First-principles data

formula, case, theory, remark, log10 of the uptake rate on Ru(0001) over that on SiO2 (150 °C), log10 of the uptake rate on Ru(0001) over that on SiO2 (250 °C), log10 of the uptake rate on Ru(0001) over that on SiO2 (350 °C)
bare Ru(0001) versus amorphous SiO2 with 4.1 OH per nm², "initial uptake of bis(2,4-dimethylpentadienyl)ruthenium after the inhibitor aniline (100 Pa; a layer with a one-molecule gap in each cell wherever it stays), precursor at 10 Pa", transition-state theory on r²SCAN+rVV10 (no better than guessing on published processes), "this method missed its lab check on sticking probabilities; first steps on ideal surfaces, not a film's selectivity; one patch of a glass that a learned potential made; the slab has a lower form; this approach missed its lab check on selectivity; uptake on Ru(0001) may be too high; uptake on SiO2 is rough", 9.6, 7.8, 7.3